Calculated properties

* hcp Ru (space group P63/mmc), (10-10) surface, 11.6 Å film: GGA-PBEsol surface energy 3.40 J/m2
* 2H-lanthanum dibromide, free-standing 2D crystal, layer count 4: PBE+D3(BJ) nearest-neighbor distance averaged over all atoms 3.037 Å, z_max − z_min of the atomic positions 24.52 Å, average layer spacing d_avg 6.890 Å